When the reaction Ru(Me-amd)2(CO)2(g) + 2 BH3(g) → Ru(s) + 2 BH2N(C(CH3)(NCH3))(CH3)(g) + 2 CO(g) + H2(g) (Me-amd: N,N'-dimethylacetamidinate) is calculated with ωB97M(2) with measured sublimation enthalpies (remark: the same calculation in ωB97M-V missed its lab check), the enthalpy of reaction at 298 K is -1.59 eV.

We ran ωB97M-V/SMD//B3LYP-D4 on the sixth intermediate in the aqueous cleavage of the Si-N bond of Si(NH2)2F-NHSiH3 (a cluster model of silicon nitride) by water (helped by H3PO4) (3 further explicit waters, etchant at 1 mol/L, associative path; at this point: adduct) and found that its Si(central)–N(leaving) Wiberg index is 0.63, its intrinsic atomic orbital partial charge on the central silicon atom is 1.79 e and its net atomic charge of the leaving N from IAO population analysis is -1.14 e.

When AlMe3/Si(100)-(2×1):Cl with one Cl on each dimer atom (coverage 0.85 per nm², reacted: split into AlC2H6Cl (with Cl from the surface, unbound) and CH3 (on Si), 1 Al-C bond opened) is calculated with ωB97M-V//r2SCAN+rVV10 (remark: not checked against measurements; counts from the monomer, though the vapour can be largely dimers; other products may be lower), the ΔE_ads, reactive, from the gas phase (exothermic < 0) is -1.48 eV.

We ran HSE06 on r2SCAN geometries on an O atom (bonded to 1 In, 1 Ga and 1 Zn; 2.60 Å from the defect) at an O vacancy holding two H (charge 0; as two H on metals; the missing O was bonded to 1 In, 2 Ga and 1 Zn; nearest metals Zn at 1.9 Å, Ga at 2.0 Å, In at 2.2 Å, Ga at 3.0 Å and Ga at 3.2 Å) in amorphous multicomponent oxide with In, Ga and Zn cations in a mole ratio of 1:2:1 (remark: such values missed their lab check; a learned potential made the glass; includes a lasting rearrangement of the glass) and found that its ¹⁷O quadrupole coupling constant (C_Q) is 5.29 MHz.

When Mo(CH2CHCHCH2) adsorbed on Mo(110) is calculated with rev-vdW-DF2 (remark: this method missed its lab check), the formation energy referenced to solid Mo and gas-phase CH4 and H2 is 2.94 eV.

When off-center H on Rh's site in cubic Rh [Fm-3m] is calculated with r2SCAN meta-GGA (remark: not checked against measurements), the formation energy relative to the most stable H site is 1.32 eV.

We ran HSE06 on r2SCAN+rVV10 geometries on t-phase Hf0.5Zr0.5O2 (P42/nmc) with 6.25% Ga (cation-site basis) and 1.56% compensating O vacancies (O-site basis) (clamped to the polar phase's (001) plane at -3% biaxial strain, in its own lowest orientation, one quasi-random Hf15Zr15Ga2O63 cell) (remark: the same calculation in r2SCAN+rVV10 missed its lab check) and found that its energy relative to the polar o-phase (Pca2_1) film is -23.7 meV per formula unit.

We ran PBE0-D3(BJ) on the gas-phase reaction Li(dmap) + H2O → Li(OH) + Hdmap (dmap: 1-dimethylamino-2-propoxo) (remark: not checked against measurements) and found that its ΔH_rxn at 298 K is 47.6 kJ mol⁻¹ and its reaction entropy ΔS_r (298 K, 1 bar) is 13 J/(mol K).

We ran r2SCAN ΔSCF on r2SCAN+rVV10 geometries on an F atom (bonded to 2 Zr of the surface) of reacted ClF3 (split into ClF (on O and Zr) and 2 × F (on Zr)) on bare monoclinic ZrO2(-111) (coverage 0.75 per nm²) (remark: not checked against measurements; other products may be lower) and found that its F 1s core-electron binding energy (CEBE) shift referenced to the mean CEBE of the inequivalent F atoms attached to Cl in an isolated ClF3 molecule is -3.54 eV, its initial-state part of the F 1s shift (relative to F bonded to Cl in gaseous ClF3, the mean over its unlike such atoms) is -2.20 eV and its final-state (screening) part of the F 1s shift (relative to F bonded to Cl in gaseous ClF3, the mean over its unlike such atoms) is -1.34 eV.

We ran r2SCAN meta-GGA on O_i in a-In-Ga-Zn-O (In:Ga:Zn = 10:1:1) (at a site where it rests at charge 0 as a peroxide ion, with O bonded to In at 2.29 Å, In at 2.37 Å, and O bonded to Zn at 2.07 Å, In at 2.18 Å, In at 2.30 Å, Fermi level at the conduction band minimum, against ½O2) (remark: a learned potential made the glass; not checked against measurements, and a related check on crystals missed; a single hole may be bound too weakly; one site in one model) and found that its E^f (q = -1) is 0.26 eV.

When a single Ir adatom on clean NiSi(010) (Pnma setting with b as the shortest axis) is calculated with transition-state theory on r2SCAN+rVV10 (remark: this method missed its lab check on barriers; the adatom is metastable, as it's lower once it enters or rearranges the surface; probably depends on the cell's size; the thin slab distorts; the surface is metastable, as it has a lower form), the site-to-site jump frequency per path along the second-easiest direction at 25 °C is 4.1e-41 s⁻¹, the site-to-site jump frequency per path along the second-easiest direction at 100 °C is 1.8e-30 s⁻¹, the site-to-site jump frequency per path along the second-easiest direction at 250 °C is 2.5e-18 s⁻¹ and the site-to-site jump frequency per path along the second-easiest direction at 400 °C is 1.4e-11 s⁻¹.

We ran r2SCAN+rVV10//rev-vdW-DF2 on the reaction CCC* → C2* + C* on Si-terminated NbSi2(10-12) (remark: the same calculation in rev-vdW-DF2 missed its lab check; the surface itself rearranges; the saddle has no imaginary mode on a rigid slab; the barrier may be too low, as DFT didn't follow the whole path) and found that its reaction barrier measured from the adsorbed reactant is 2.19 eV.

We ran RPBE-D3//r2SCAN+rVV10 on HCl adsorbed on the amorphous InGaZnO4 surface carrying 6.9 OH per square nanometre (coverage 0.86 per nm², intact) (remark: not checked against measurements; one small patch, and a learned potential made the glass; the surface is metastable, as it has a lower form; at best metastable, as a reacted form is lower in r2SCAN+rVV10) and found that its adsorption energy (negative if bound) is -0.26 eV.

We ran r2SCAN + Boltzmann transport with electron-phonon scattering on hexagonal LiPd [P-6m2] (remark: this method missed its lab check) and found that its electrical resistivity due to phonon scattering at 295 K, current along a is 2.28 μΩ-cm, its c-axis phonon-limited resistivity at 295 K is 9.46 μΩ-cm, its phonon-limited electrical resistivity at 295 K from the direction-averaged conductivity is 3.05 μΩ-cm and its phonon-limited electron mean free path at 295 K, calculated as ρλ divided by the phonon-limited resistivity is 38.2 nm.

We ran rev-vdW-DF2//r2SCAN+rVV10 on the reaction HfCp(OMe)3 → Hf(C5H5)(OMe)2* + OMe* (HfCp(OMe)3 = (cyclopentadienyl)trimethoxohafnium) on model of the native oxide film on cobalt, wurtzite CoO(0001) with bridging OH at a surface density of 5.7 nm⁻² (1.40 nm² cell) (remark: r2SCAN+rVV10 missed its lab check on barriers; includes a rearrangement of the surface; other bonds change too; the saddle may be that of another motion; this method nearly closes the oxide's gap) and found that its activation energy from the adsorbed state is 0.25 eV.

When amorphous CaSi2 (melt-quenched) is calculated with GGA-PBEsol (remark: a learned potential made the glass), the density d is 2.47 g/cc and the volume change from the R-3m crystal with as many atoms (uncertain by 0.5 points or more) is 1.1 %.

We ran PBEsol ΔSCF on HSE06 geometries on an N atom (bonded to 3 Ga at 1.87 to 1.88 Å; 3.6 Å from the defect's centre; 0.8 Å into the Al0.25Ga0.75N from the interface at the N face (000-1) of Al0.25Ga0.75N) at a Si dangling bond (backed by three N) (charge 0; spin moment 1 μB; 1.0 Å into the amorphous Si3N4 from the interface at the N face (000-1) of Al0.25Ga0.75N) in a stack of Si3N4 on the polar faces of Al0.25Ga0.75N (remark: atoms' shifts narrowly missed their lab check; one small model of the interface; the mean of any spin-split line) and found that its N 1s binding energy shift referenced to the average in the interior of defect-free Al0.25Ga0.75N is -0.69 eV.

When As_Ti in Al3Ti(110) (Al-terminated, site depth 1.3 Å) (As relaxes off the site) is calculated with r2SCAN+rVV10 on rescaled rev-vdW-DF2 geometries (remark: the same calculation in rev-vdW-DF2 missed its lab check on pure metals), the ΔE for host + AsH3(g) → host with As in place of one Ti + 3/2 H2(g) + Ti(s) is 1.34 eV and the E_seg (vs. equivalent site 4.0 Å deep, negative when this site is preferred) is -0.10 eV.

When interstitial B in monoclinic HfO2 [P21/c] (net spin 0 μB at charge -1 and 1 μB at charge -2) is calculated with HSE06 hybrid DFT (remark: one charge is never the lowest (negative U); the host also self-traps holes; such values missed their lab check), the FWHM at 0 K of the luminescence from hole capture by a centre of charge -2 is 0.55 eV.

When the band of the C-H stretch of CH bonded to two C and Hf (5 modes per cell) at the reacting site after the step O-H* + HfCp(NMe2)3 → O-Hf(C5H5)(NMe2)2* + HNMe2 on α-cristobalite SiO2(101) with 4.9 single silanols per nm² (1.6 nm² cell) is calculated with r2SCAN+rVV10 (remark: such values missed their lab check in r2SCAN+rVV10; the product may have lower forms), the intensity-weighted ⟨ν̃_harm⟩ is 3226 cm⁻¹, the anharmonic vibrational frequency in the Morse approximation is 3102 cm⁻¹ and the vibrational wavenumber in the harmonic approximation with hydrogen exchanged for deuterium is 2396 cm⁻¹.

When an O atom (bonded to 2 Ga and 1 Zn at 1.81 to 1.97 Å) in amorphous gallium zinc oxide with an atomic Ga:Zn ratio of 5:1 (defect-free, quenched sample 2) is calculated with HSE06 on r2SCAN geometries (remark: such values missed their lab check; a learned potential made the glass), the ¹⁷O quadrupole coupling constant (C_Q) is 5.40 MHz.

We ran a collision-limit estimate on ωB97M(2)//PBE0-D3(BJ) on the gas-phase reaction Ta(O)Me3 → Ta(O)Me2 + Me (remark: not checked against measurements) and found that its log10 of an upper bound on the high-pressure rate constant in s⁻¹ at 200 °C is -19.5, its log10 of an upper bound on the high-pressure rate constant in s⁻¹ at 300 °C is -12.9 and its log10 of an upper bound on the high-pressure rate constant in s⁻¹ at 400 °C is -8.2.

When O-covered NiAl(110) at a coverage of 4.3 O atoms/nm², starting from the clean surface (0.92 nm² cell) is calculated with r2SCAN+rVV10 (remark: from a provisional projection), the avg. ICOHP (Ni–Al back bonds, intact), before modification, surface Ni binding 1 added O is -1.56 eV and the back-bond strength as mean ICOHP after modification, intact Ni–Al bonds of surface Ni bonded to 1 added O is -1.30 eV.

We ran PBE0-D3(BJ)//ωB97X-D3(BJ) on the gas-phase reaction MoCp2 + Si(NH2)4 → MoH(NHSi(NH2)3)Cp2 (second reactant: a molecular model of an amino group; surface modeled: silicon nitride) (remark: not checked against measurements) and found that its Δ‡H at 298 K (triplet PES, referenced to separated reactants) is 143.1 kJ mol⁻¹.

When the jump of one solute Ir atom into a neighboring Cu vacancy in cubic Cu [Fm-3m] (2.53 Å jump with fractional vector 0, 0.5, 0.5) is calculated with GGA-PBEsol (remark: not checked against measurements), the activation barrier for the jump is 1.33 eV.

When Cu incorporated on the Si sublattice (Cu_{Si}) in zinc-blende Si0.5Ge0.5 (an ordered alloy, in its lowest form at each charge) is calculated with HSE06 hybrid DFT (remark: the spin is unsure; not checked against measurements), the lowest eigenvalue of the elastic dipole tensor in charge state 0 (positive for lattice expansion) is -2.8 eV, the middle principal value of the elastic dipole tensor P_ij at q = 0 (positive = expands the crystal) is 0.2 eV and the largest principal value of the elastic dipole tensor in charge state 0 (positive for lattice expansion) is 2.4 eV.

When the reaction Hf(Cp)* → Hf(cyclo[CCHCHCHCH])* + H* on Si-terminated HfSi(210) (axes b < c < a) is calculated with r2SCAN+rVV10//rev-vdW-DF2 (remark: this method puts whole depositions too far uphill), the energy of reaction with all species adsorbed separately is 0.35 eV.

We ran HSE06 on r2SCAN geometries on a Zn atom (neighbours O at 1.94, 1.94 and 2.01 Å; H at 1.70 Å; nearest metal In at 2.97 Å; 1.7 Å from the defect) at interstitial H (charge -1; as H on metal; nearest metals Zn at 1.7 Å, Zn at 1.8 Å, In at 2.4 Å, In at 3.2 Å and Ga at 3.2 Å) in amorphous multicomponent oxide with In, Ga and Zn cations in a mole ratio of 4:2:3 (remark: such values missed their lab check; a learned potential made the glass; usually not the lowest form at this charge; includes a lasting rearrangement of the glass) and found that its ⁶⁷Zn C_Q is 22.2 MHz and its EFG asymmetry parameter η is 0.47.

We ran LC-ωPBE-D3(BJ)/SMD//B3LYP-D4 with no outer waters on the aqueous conversion of [SnF(H2O)5]³⁺ (octahedral, singlet) to [SnF(H2O)6]³⁺ (capped trigonal prismatic, singlet) (balanced by liquid water) (remark: not checked against measurements) and found that its Gibbs energy change under standard-state conditions at 25 °C is 16.3 kJ mol⁻¹.

We ran transition-state theory on r2SCAN+rVV10 on 3-hexyne adsorbed on clean C54-TiSi2(001) surface (1.57 nm² cell, gas at 10 Pa) (remark: not checked against measurements; the adsorbed molecule has a nearly broken bond; the slab has a lower form) and found that its log10 θ_eq of the intact molecule at 250 °C, neglecting reactions is 0.0.

When Br⁻ production by DEA to gas-phase AlBr3 with AlBr2 as the neutral fragment is calculated with r2SCAN-D4//ωB97X-D3(BJ) (remark: not checked against measurements), the thermochemical threshold at 0 K is 0.80 eV.

When the gas-phase reaction SiH2Br2⁻ → SiH2Br + Br⁻ is calculated with ωB97M-V//ωB97X-D3(BJ) (remark: not checked against measurements), the dissociation energy at 0 K is 1.35 eV.